Calculated properties

AlRh (Pm-3m), (112)[-1-11] shear loading, all other σ<sub>ij</sub> = 0 by r²SCAN → minimum phonon frequency over q-points commensurate with a small supercell at a shear strain of 28% (excluding acoustic modes at Γ, imaginary given as negative) 0.98 THz
Ti (P6<sub>3</sub>/mmc), substitutional Co on the Ti site at a prismatic ⟨a⟩ edge dislocation, b = 1/3⟨11-20⟩, line direction [0001], slip plane (1-100), one defect per 9.2 Å of dislocation line by PBEsol (remark: the same calculation in r2SCAN missed its lab check in other metals) → binding energy to the dislocation (positive = attractive) 1.12 eV
Sn_ad on free-standing ML SnO by HSE06 (remark: the defect holds the carrier little better than the perfect sheet does; such values missed their lab check) → double donor level (+2/+1) above E<sub>v</sub> 0.20 eV, double donor level (+2/+1) below E<sub>c</sub> 3.79 eV, ε(+2/+1) − E<sub>vac</sub> -5.90 eV
GaN (P63mc) with Mg on 2.08% of the Ga sites (9.2×10²⁰ cm⁻³), periodic array of neutral dopants, at the undoped r2SCAN lattice, site symmetry 3m by r²SCAN (remark: not checked against measurements) → average distance from Mg to its nearest neighbors 2.031 angstrom, minimum nearest-neighbor bond length d<sub>min</sub> of Mg 2.029 angstrom, maximum Mg–ligand bond length 2.038 angstrom, off-centre displacement of magnesium 0.01 angstrom, avg. NN bond length of the replaced host atom (undoped) 1.948 angstrom
gaseous Si(OMe)3(OAc), name: (acetato)trimethoxysilane by PBE0-D3(BJ)//ωB97X-D3(BJ) (remark: not checked against measurements; the ion is at best metastable) → adiabatic electron affinity (EA_a) -0.35 eV, vertical detachment energy (VDE) of the anion 1.91 eV
Si (Fd-3m), boron replacing silicon at the Frank partial dislocation bordering an inserted extra plane, Burgers vector 1/3⟨111⟩, line along ⟨110⟩, fault plane (111), core structure: 5/7 ring, with every atom fourfold, one defect per 15.4 Å of line by r²SCAN → shortest interatomic distance to B at the core in charge state -1 1.98 angstrom, net atomic charge of B at the dislocation core from Löwdin population analysis, charge state -1 -0.84 e, separation between the most favourable binding site and the centre of the dislocation core in charge state -1 3.1 angstrom, excess Voronoi volume of its most stable site in the clean dislocation core, for charge state -1 -11.9 %
InGaZnO4 (R3m) with Ge on 11.1% of the Ga sites (1.4×10²¹ cm⁻³), crystal with Ga and Zn in separate layers, periodic array of neutral dopants, at the undoped r2SCAN lattice, no spin-orbit coupling by HSE06 on r2SCAN geometries (remark: not checked against measurements) → E<sub>F</sub> − E<sub>CBM</sub> 1.373 eV
fluorinated ZnO(10-10) in the wurtzite structure, 11.9×10¹⁴ F/cm², top Zn atom (originally bonded to 4 F and 1 O) carrying 2 NH2 (the surface has 2 F fewer), lateral cell area of 1.34 nm² by r2SCAN+rVV10 (remark: the surface is metastable, as it has a lower form) → atoms-in-molecules (AIM) Bader charge of Zn 1.28 e, total net charge on the ligands (Bader) -0.97 e, outward relaxation of the Zn atom 0.23 angstrom, bond length from the Zn atom to its nearest bonded surface atom 2.05 angstrom, CN of Zn to the surface (remaining bonds, excluding ligands) 2
amorphous In-Ga-Zn-O (In:Ga:Zn = 2:1:1), O atom (neighbours Ga at 1.88 Å (which has 3 O), Ga at 2.03 Å (5 O), Zn at 2.18 Å (3 O), In at 2.23 Å (5 O); 2.46 Å from the defect) at an O vacancy holding one H (charge -1; as H on metal; the missing O was bonded to 2 Ga and 1 Zn; nearest metals Ga at 1.7 Å, Ga at 1.9 Å, Zn at 2.4 Å, Ga at 2.6 Å and Ga at 3.7 Å) by HSE06 ΔSCF on r2SCAN geometries (remark: not checked against measurements; a learned potential made the glass; the structure isn't a minimum in HSE06; metals trap two of the electrons, and in HSE06 such forms are almost never as stable as charge +1; without the cell's charged background, about 0.2 eV higher per unit of positive charge) → core-electron binding energy shift ΔCEBE of O 1s from the O mean in the defect-free film 0.64 eV
a-HfO<sub>2</sub> with a surface OH coverage of 6.7 per nm², (cyclopentadienyl)tris(dimethylamido)hafnium adsorbed on a full inhibitor layer of butyl(dimethylamino)dimethylsilane (bound by SiMe2(nBu)(NMe2) + H* → SiC6H15* + C2H7N; 2.5 per nm²), lateral cell area: 1.19 nm² by transition-state theory on optB88-vdW//r2SCAN+rVV10 (remark: not checked against measurements; one patch of a glass that a learned potential made; with estimated vibrations) → Arrhenius activation energy E<sub>a</sub>,des for desorption of the intact molecule, T = 250 °C 0.95 eV, log10 of the molecular desorption rate constant in s⁻¹ at 150 °C 7.7, log10 of the molecular desorption rate constant in s⁻¹ at 250 °C 9.9, log10 of the molecular desorption rate constant in s⁻¹ at 350 °C 11.4
a-In-Ga-O (cation ratio In:Ga = 3:1), H atom (of a hydroxyl; nearest O at 0.970 and 2.40 Å; its O has In at 2.08 Å (which has 5 O), In at 2.19 Å (6 O)) at interstitial H (charge +1; as a hydroxyl; nearest metals In at 2.6 Å, In at 2.6 Å, Ga at 2.8 Å, In at 2.8 Å and In at 3.2 Å) by r²SCAN (remark: such values missed their lab check, which had only other elements; a learned potential made the glass; includes a lasting rearrangement of the glass) → electric quadrupole coupling constant C_Q of the ²H nucleus 0.288 MHz, electric-field-gradient (EFG) asymmetry η 0.02
β-Si<sub>3</sub>N<sub>4</sub>(10-10) surface with 4.5 NH<sub>2</sub>/nm² and 4.5 NH/nm², reaction N-H* + HfCl4 → N-HfCl3* + HCl (first ligand exchange), 1.32 nm² slab cell by rev-vdW-DF2//r2SCAN+rVV10 (remark: r2SCAN+rVV10 missed its lab check on barriers) → activation barrier from the adsorbed state 0.44 eV, ΔE‡ measured from the infinitely separated reactants -1.42 eV, reverse activation energy from the adsorbed products 0.39 eV, max(E<sub>j</sub> − E<sub>i</sub>) over all states i and later states j of the reaction path, including the desorbed state 1.44 eV
the reaction SiCl2OCH(CH2N(CH3)2)(CH3)* → dmap* + SiCl2* on Ni/Si-terminated NiSi(010) (axes b < a < c), dmap: 1-dimethylamino-2-propoxide by harmonic transition-state theory on rev-vdW-DF2 (remark: this method missed its lab check on barriers; the surface itself rearranges) → log10 of the rate constant of the forward reaction in s⁻¹ at 200 °C 7.2, log10 of the rate constant of the forward reaction in s⁻¹ at 300 °C 8.3, log10 of the rate constant of the forward reaction in s⁻¹ at 400 °C 9.1
InGaZnO<sub>4</sub> in the amorphous phase, O atom (bonded to 2 In, 1 Ga and 1 Zn at 1.87 to 2.24 Å), pristine structure from quench run 2 by r²SCAN (remark: such values missed their lab check; a learned potential made the glass) → NQCC C_Q for ¹⁷O 2.21 MHz, electric-field-gradient (EFG) asymmetry η 0.40
self-trapped holes (a peroxide at charge +2) in amorphous In-Zn oxide (In:Zn = 5:1), on atoms within a few Å of an O site at the top of the valence band, originally bonded to Zn at 1.97 Å, Zn at 1.99 Å, In at 2.11 Å, In at 2.28 Å by HISS (remark: a learned potential made the glass; not checked against measurements, and a related check on crystals missed; one site in one model) → transition level (+2/0) below E<sub>c</sub> 1.33 eV, transition level (+2/0) above E<sub>v</sub> 1.31 eV
dissociation of Al(CH<sub>3</sub>CH(CH<sub>2</sub>)CH<sub>3</sub>)I2* into AlI<sub>2</sub>* and CH<sub>3</sub>CH(CH<sub>2</sub>)CH<sub>3</sub>* on Al-terminated Al<sub>3</sub>Ta(110) by r2SCAN+rVV10//rev-vdW-DF2 (remark: this method puts whole depositions too far uphill) → ΔE of reaction with adsorbates at infinite separation 0.52 eV